First-principles data

SG4 predicts that BiSO [I4/mmm] (remark: doubtful: the gap is so narrow that the bands may be inverted) has a hole effective mass m_h* harmonically averaged over directions of 0.259 mₑ.

DFT-HSE06 predicts that Mg2Pb2SSe3 [P3m1] (on the lattice of Mg2Hg2SSe3) (remark: without LO-TO splitting) has a highest-frequency Γ mode without LO–TO splitting of 412 cm⁻¹.

DFT-r2SCAN predicts that hexagonal CSi3 [P-6m2, no. 187] (+2.25% biaxial strain in the (0001) plane) has a min. optical phonon freq. at Γ (imag. as negative) of 92.48 cm⁻¹.

DFT-r2SCAN gives monoclinic Cd3Zn3O2Te4 [Cm, no. 8] a crystal density of 5.798 g/cm³, an average nearest-neighbor distance of 2.325 Å, a unit-cell parameter a of 23.38 Å, a lattice constant b of 3.981 Å, a length of lattice vector c of 6.621 Å and a conventional unit cell angle β of 90.33 °.

DFT-HSE06 gives rhombohedral Nb4N3 [R-3m, no. 166] a volume per atom of 11.8 A^3/atom.

DFT-PBEsol gives hexagonal Ti2Se [P63/mmc, no. 194] (on the lattice of Ti2Te) a min. optical phonon freq. at Γ (imag. as negative) of 82.74 cm⁻¹.

DFT-r2SCAN predicts that triclinic Sr6Al4As5P3 [P1, no. 1] has a volume per atom of 26.2 A^3/atom.

DD-PBE0 predicts that orthorhombic HfGeSi2O8 [Immm, no. 71] has a theoretical energy gap of 5.29 eV.

DFT-r2SCAN gives tetragonal SrMgBiH [P4/nmm, no. 129] an E_f of -0.73 eV atom⁻¹.

DFT-r2SCAN gives orthorhombic La2InGa3Al4 [Amm2, no. 38] a volume per atom of 21.3 A^3/atom.

DFT-r2SCAN predicts that monoclinic PbCdSn2Se4 [P2/m, no. 10] (+1.5% uniaxial strain along [100], other dimensions held) has an average nearest-neighbor distance of 2.974 Å, a shortest Sn–X distance (X in the first shell) of 2.967 Å and a longest Sn–neighbour distance in the first coordination sphere of 3.075 Å.

PBEsol+DMFT gives tetragonal FeIr2Rh [I-4m2, no. 119] (at 6 GPa) a theoretical energy gap of 0.00 eV.